DFT results

## La2Cu3 in Cmcm
r²SCAN results
remark: metallic, and in good metals electrons carry most of the heat
bulk over shear modulus: 4.14
longitudinal sound speed: 3.29 km/s
transverse sound speed: 1.40 km/s
mean sound speed: 1.59 km/s
Debye temperature: 167 K
minimum lattice thermal conductivity: 0.43 W/(m K)

## BaSrMgNbO6 in F-43m, #216
r²SCAN results
field gradient Vzz (Ba): 0.00 ×10²¹ V/m²
field gradient Vzz (Sr): 0.00 ×10²¹ V/m²
field gradient Vzz (Mg): 0.00 ×10²¹ V/m²
field gradient Vzz (Nb): 0.00 ×10²¹ V/m²
field gradient Vzz (O): -2.84 ×10²¹ V/m²
field gradient's asymmetry (O): 0.68

## Pb3O4 in P42/mbc
r²SCAN results
hole mass (in the ab plane): 1.8 m_e
hole mass (along c): 1.5 m_e

## Tl3OsBr2Cl6 in C2/m, #12
r2SCAN+rVV10 results
electron density of states mass: 6.7 m_e
effective density of conduction states at 300 K: 4.3e+20 per cm³
distance to the next conduction band of its spin: 0.00 eV
hole mass: 2.6 m_e
hole density of states mass: 2.2 m_e
effective density of valence states at 300 K: 8.2e+19 per cm³

## C2H7N5O4 in P21/c
r2SCAN+rVV10 shifted to the HSE06 gap results
refractive index at long wavelengths: 1.80
electronic permittivity: 3.24
refractive index at 589 nm: 1.89
birefringence at long wavelengths: 0.569
birefringence at 589 nm: 0.710
Abbe number: 10

## CsCuBr2Cl in I4/mmm, #139
r2SCAN+rVV10 results
volume: 28.3 Å³/atom

## C6H9N5O4 in P-1
r2SCAN+rVV10 results
nearest neighbours (H–N): 1.02 Å
nearest neighbours (H–O): 1.05 Å
nearest neighbours (C–H): 1.09 Å
nearest neighbours (C–O): 1.22 Å
nearest neighbours (C–N): 1.31 Å

## Y2NiPdO6 in C2/m, #12
r2SCAN+U results
mean Bader basin volume (Y): 12.7 Å³
mean Bader basin volume (Ni): 8.2 Å³
mean Bader basin volume (Pd): 10.7 Å³
mean Bader basin volume (O): 11.7 Å³

## NiRhB in F-43m
r²SCAN results
states at the Fermi level: 0.68 per eV per atom

## SrSnOSe in Pnma, #62
r2SCAN+rVV10 results
electrons per atom (filled shells, Se 4p): 4.8
band centre from the valence band top (filled shells, Se 4p): -2.40 eV

## C4H5O4NS in P-1, #2
r2SCAN+rVV10 results
electron effective mass: 3.60 m_e

## CoMnPtO6 in P-31c, #163
r2SCAN+U results
volume: 9.4 Å³/atom

## YPdPtAu in Pmmm, #47
r²SCAN results
plasma frequency: 3.11 eV
rms Fermi velocity: 6.22 ×10⁵ m/s
resistivity times mean free path: 38.8 ×10⁻¹⁶ Ω m²
lowest plasma frequency: 2.90 eV
highest plasma frequency: 3.44 eV
resistivity times mean free path along best axis: 26.5 ×10⁻¹⁶ Ω m²

## Ta5Mo4Fe in P4/mmm, #123
r²SCAN results
remark: metallic, and in good metals electrons carry most of the heat
bulk over shear modulus: 2.84
longitudinal sound speed: 4.98 km/s
transverse sound speed: 2.44 km/s
mean sound speed: 2.74 km/s
Debye temperature: 322 K
minimum lattice thermal conductivity: 0.85 W/(m K)

## GdMnSi in P4/nmm
r²SCAN results
formation energy: -0.65 eV/atom

## V5Sb(PO4)6 in P1
r2SCAN+U results
electron density of states mass: 8.6 m_e
effective density of conduction states at 300 K: 6.3e+20 per cm³
distance to the next conduction band of its spin: 0.09 eV
distance to the conduction bottom of the other spin: 0.97 eV
hole mass: 32 m_e
hole density of states mass: 8.6 m_e

## C9H11CdClN6O in P-1, #2
r2SCAN+rVV10 results
field gradient Vzz (Cl): 9.55 ×10²¹ V/m²
field gradient's asymmetry (Cl): 0.05
quadrupole coupling size (Cl): 18.9 MHz
highest NQR line (Cl): 9.44 MHz

## Ca3PbBr8 in P6_3mc, #186
r2SCAN+rVV10 results
mean Bader basin volume (Ca): 13.7 Å³
mean Bader basin volume (Pb): 25.2 Å³
mean Bader basin volume (Br): 42.0 Å³

## Fe(H2PO4)2·2H2O in P2_1/c, #14
r2SCAN+U+rVV10 results
electron density of states mass: 23 m_e
effective density of conduction states at 300 K: 2.8e+21 per cm³
distance to the next conduction band of its spin: 0.07 eV
hole density of states mass: 21 m_e
effective density of valence states at 300 K: 2.5e+21 per cm³
distance to the next valence band of its spin: 1.42 eV

## LaCuO3 in P2_1/c, #14
r²SCAN results
mean Bader charge (La): 2.17 e
mean Bader charge (Cu): 1.27 e
mean Bader charge (O): -1.15 e

## Ba2NpCmO6 in Fm-3m, #225
r²SCAN results
formation energy: -3.27 eV/atom

## Ba2YbAg5S6 in C2/m
HSE results
sizes of the largest moments within atomic spheres (Yb): 0.95 μB

## BaMg3Pt in Pm-3m
r²SCAN results
volume: 27.3 Å³/atom

## Cr9FeB6 in I4/m, #87
r²SCAN results
states at the Fermi level: 0.58 per eV per atom